Formula; System; Method; Remark; ¹⁷O quadrupolar coupling constant C_Q [MHz]; Electric field gradient asymmetry parameter
amorphous phase of InGaZnO₄ (270 K/ps quench); "O atom (bonded to 2 In, 1 Ga and 1 Zn; 3.30 Å from the defect) at interstitial H (charge -1; as H on metal; nearest metals In at 1.8 Å, Zn at 2.0 Å, Zn at 2.5 Å, Ga at 3.2 Å and Zn at 3.2 Å)"; r²SCAN; "such values missed their lab check; a learned potential made the glass; usually not the lowest form at this charge; includes a lasting rearrangement of the glass; the sign means little, as η is near 1"; -1.66; 0.96